DFT results

orthorhombic Mg3MnO4 [Cmmm, no. 65]; WC; largest atomic spin magnetic moment 4.314 Bohr magnetons
Cs2KCuF6 [Fm-3m]; N12; largest atomic spin magnetic moment 1.013 Bohr magnetons
(010) monoclinic wolframite-type CuWO4 surface, film thickness 11.0 Å; HSE06 hybrid DFT (remark: not the ground state); largest atomic spin magnetic moment 0.813 Bohr magnetons
rhombohedral Si31Cl [R3m, no. 160]; DFT (PBEsol) (remark: doubtful); largest atomic spin magnetic moment 0.025 Bohr magnetons
rhombohedral MgSnF6 [R-3, no. 148], Bi-on-Sn substitution (Bi_Sn), 1 out of 4; DSH (remark: doubtful: differences from other cells or methods may come from unequal k-meshes, smearings or other settings); largest atomic spin magnetic moment 0.353 Bohr magnetons
(100) tetragonal UCu2Si2 surface [I4/mmm, no. 139], film thickness 3.9 Å; DFT (PBEsol) (remark: doubtful: the result may have an error that comes from the set-up or the analysis); largest atomic spin magnetic moment 2.242 Bohr magnetons
(100) tetragonal Cs2AuMnBr6 surface [I4/mmm, no. 139], film thickness 7.7 Å; DFT (PBEsol); largest atomic spin magnetic moment 3.674 Bohr magnetons
SnNi2S3 [P-3m1]; DFT (PBEsol) (remark: doubtful); largest atomic spin magnetic moment 0.214 Bohr magnetons
MnOF2 [P21/c], (010) surface, 7.4 Å film; HSE06 hybrid DFT; largest atomic spin magnetic moment 4.137 Bohr magnetons
Mn2GeI6 [P-31m], sheet, 2 layers; LDA (VWN) (remark: not the ground state); largest atomic spin magnetic moment 4.428 Bohr magnetons
Ag2Cu2O3 [Fddd]; HSE06 hybrid DFT; largest atomic spin magnetic moment 0.688 Bohr magnetons
(110) monoclinic MoGaO3 surface [C2/c, no. 15], film thickness 13.4 Å; HISS (remark: not the ground state); largest atomic spin magnetic moment 2.022 Bohr magnetons